First-principles data

CdSnSTe [P4/mmm], at the lattice parameters of PbSnSTe / revPBE / D(E) averaged from about 0.2 eV below to about 0.2 eV above E$_{F}$ 0.193 states/eV per atom / mean magnitude of the group velocity on the Fermi surface 6.649 10⁵ m/s
Sn2HfRuO6 [P4/mmm] / revPBE / D(E) averaged from about 0.2 eV below to about 0.2 eV above E$_{F}$ 0.356 states/eV per atom / spin polarization around the Fermi energy -1.47 % / highest spin magnetic moment among all atomic sites 0.852 Bohr magnetons